Computed values

With DFT-r2SCAN, we obtain for Be₆Ti₅N₉ (space group R-3m) an E_coh of 5.99 eV atom⁻¹ and a DOS(E_F) of 0.238 per eV per atom.

With r²SCAN+rVV10, we obtain for NiSe₆Br₂ (space group P-1) a magnetization M of 0.00 μB per atom.

Calculations on C15 ZrCo₂ (space group Fd-3m) with DFT-PBE yield a density of 8.46 g/cc, a decomposition energy (negative if stable) of -49 meV atom⁻¹, an E_coh of 5.74 eV atom⁻¹ and a DOS(E_F) of 1.29 per eV per atom. In the lab, it shows a density of 8.46 g/cm³.

Calculations on Sr3IrCl3 (space group Pm-3m) with DFT-r2SCAN yield an average volume per atom of 30.0 Å^3/atom.

With DFT-PBE, we obtain for Ca₃AlN₃ (space group C2/m) a magnetization M of 0.00 μB per atom.

With r²SCAN+rVV10, we obtain for B₃Se₂S₃I (space group P2₁/m) a theoretical E_g of 1.09 eV.

Calculations on SrZn5P4 (space group I-4m2) with LAK yield a magnetization M of 0.00 μB per atom.

With DFT-PBE, we obtain for Bi₂Si₂O₇ (space group P-1) a magnetization M of 0.00 μB per atom.

Calculations on ZrCuSiAs-type LaZnAsO (space group P4/nmm) with DFT-HSE06 yield a theoretical E_g of 1.29 eV. In the lab, LaZnAsO (P4/nmm) shows an optical gap of 1.5 eV (direct allowed; weak absorption tail below 3 eV, assigned with bulk data and calculations, optical absorption).

With DFT-r2SCAN, we obtain for SrMn2O4 (space group I41/a) an E_form of -2.43 eV atom⁻¹.

Calculations on LiNiF₄ (space group P2) with r²SCAN+U yield an average volume per atom of 10.4 Å^3/atom.

With DFT-PBE, we obtain for UIrS₃ (space group Pnma) an average volume per atom of 18.3 Å^3/atom.